DFT results

In2Si2O7 (C2/m), -0.8% uniaxial strain along [010] | PET-OMAD-S (machine-learned potential) | ΔE vs. the undeformed cell 0.289 meV/atom | uniaxial tensile stress (negative in compression) -0.981 GPa
PtAl (P4/mmm, No. 123) | r2SCAN meta-GGA | wavenumber of the lowest-lying optical phonon at the Brillouin zone centre (negative if imaginary) 221.9 cm-1
Hf3C2F (P-3m1) | r2SCAN meta-GGA | wavenumber of the lowest-lying optical phonon at the Brillouin zone centre (negative if imaginary) 45.18 cm-1
Ga<sub>4</sub>PAs<sub>2</sub>Sb (P-42m, No. 111) | SCAN+rVV10 | computed band gap 0.36 eV
ordered In<sub>1.5</sub>Al<sub>0.5</sub>Se<sub>3</sub> (R3, No. 146), ε<sub>biax</sub> = +1.5% in the (0001) plane, all other strains zero | DFT-LDA | D(E) averaged from about 0.2 eV below to about 0.2 eV above E<sub>F</sub> 0.146 states/eV per atom
CdBeO<sub>2</sub> (I-42d, No. 122), external pressure of 3 GPa | TPSSh | computed smallest valence-to-conduction band gap at the same k-point 2.434 eV
WTiGe<sub>2</sub>Si<sub>2</sub> (F222, No. 22) | AM05 | formation energy per atom -0.39 eV per atom
gamma′-Co<sub>3</sub>Ta | r2SCAN meta-GGA (remark: without LO-TO splitting) | top zone-centre optical mode 278 cm-1
HgCd<sub>3</sub>S<sub>2</sub>Se<sub>2</sub> (R3m, No. 160), ε<sub>biax</sub> = +3% in the (10-10) plane, all other strains zero | HSE06 hybrid DFT | computed band gap 0.94 eV
Cd<sub>2</sub>Pb<sub>2</sub>S<sub>3</sub>Te (Cm, No. 8), uniaxial strain ε = +1.6% along [010] | DFT-LDA (remark: doubtful: it relaxed to a cell whose proportions differ from the given one's by over 8%) | computed band gap 0.28 eV
AuLiH<sub>2</sub> (R-3m, No. 166), uniaxial strain ε = -3% along [11-20] | PBEsol+D3 | wavenumber of the lowest-lying optical phonon at the Brillouin zone centre (negative if imaginary) 264.4 cm-1
HfTiMoPt (P4mm) | MACE-MPA-0 (machine-learned potential) | wavenumber of the lowest-lying optical phonon at the Brillouin zone centre (negative if imaginary) 91.46 cm-1
Ga<sub>2</sub>CoRu (P4/mmm, No. 123), constrained to the RuPtGa<sub>2</sub> lattice | PBEsol+SOC | D(E) averaged from about 0.2 eV below to about 0.2 eV above E<sub>F</sub> 0.694 states/eV per atom | maximum atom-resolved spin moment 0.416 μB | maximum absolute site-resolved orbital moment m<sub>orb</sub> 0.023 μB
TiAg<sub>4</sub>Te<sub>4</sub> (I-42m, No. 121) | HSE06 hybrid DFT | lattice constant a 6.501 angstrom | cell parameter along the c axis 12.73 angstrom | mass per unit volume 6.110 g/cm^3 | mean nearest-neighbour distance 2.711 angstrom | Te–neighbour distance averaged over the 5 closest atoms 2.772 angstrom
Hg4CdS5 (R3m) | PET-MAD-S 1.6 (machine-learned potential) | elastic tensor component C<sub>44</sub> 10.36 GPa | ν (Hill average) 0.397 | v<sub>L</sub> (polycrystal) 3.223 km s⁻¹ | transverse sound velocity v<sub>t</sub> of the polycrystalline aggregate 1.331 km s⁻¹ | Debye temperature from elastic constants 151.3 K
PtRu<sub>2</sub>Nb (P4/mmm, No. 123) | WC | formation energy per atom -0.41 eV per atom
Al<sub>2</sub>Ga<sub>2</sub>P<sub>3</sub>As (Fmm2, No. 42) | DFT (PBEsol) | mean clamped-ion dielectric constant 9.893 | zero-frequency electronic refractive index (directional average) 3.145
Sn<sub>2</sub>WZrSe<sub>6</sub>S<sub>2</sub> (C2/m, No. 12) | PET-MAD-S 1.6 (machine-learned potential) | arithmetic mean of the Voigt and Reuss shear moduli 21.38 GPa | Young's modulus (Voigt–Reuss–Hill average) 53.06 GPa | frequency of the highest optical mode at Γ in the computed cell 326.7 cm-1 | ν (Hill average) 0.241 | v<sub>L</sub> (polycrystal) 3.332 km s⁻¹ | transverse sound velocity v<sub>t</sub> of the polycrystalline aggregate 1.947 km s⁻¹
NaClF<sub>2</sub> (P6<sub>3</sub>/mmc, No. 194) | DFT-LDA | cell volume per atom 15.4 Å³/atom
YSbOS<sub>2</sub> (P4/nmm, No. 129) | r²SCAN+D3(BJ) | mass per unit volume 4.779 g/cm^3 | mean nearest-neighbour distance 2.399 angstrom | lattice constant a 3.844 angstrom | cell parameter along the c axis 13.68 angstrom | mean distance d<sub>avg</sub> of the 4 nearest atoms from the Y site 2.232 angstrom
Zr2TiGa (P4/mmm), on the lattice of Zr2TiSn | HSE06 hybrid DFT (remark: doubtful) | mean magnitude of the group velocity on the Fermi surface 3.209 10⁵ m/s
MgBe<sub>3</sub>SeTe<sub>3</sub> (R3m, No. 160), -2.4% [0001] uniaxial strain, lateral dimensions fixed | HSE06 hybrid DFT | mean nearest-neighbour distance 2.378 angstrom | shortest Mg–neighbor distance in the first coordination shell 2.645 angstrom | distance from Mg to its farthest first-shell neighbor 2.731 angstrom
AlAu<sub>4</sub>Hf (Cmmm, No. 65) | PET-MAD-S 1.6 (machine-learned potential) (remark: without LO-TO splitting) | top zone-centre optical mode 193 cm-1
Zn<sub>2</sub>HgMg<sub>2</sub>S<sub>5</sub> (I-4m2, No. 119), external pressure of 1.5 GPa | DFT (PBEsol) (remark: without LO-TO splitting) | top zone-centre optical mode 397 cm-1